Simulation summary

r²SCAN+rVV10 predicts that orthorhombic Sr3InP3 [Pnma] (300 K) has a cubic anharmonicity of the forces at classical thermal amplitudes as a percentage of the harmonic term of 19, a 4ph percentage of the scattering rate of heat-carrying modes of 7 and a 100 × κC/(κP + κC) of 9.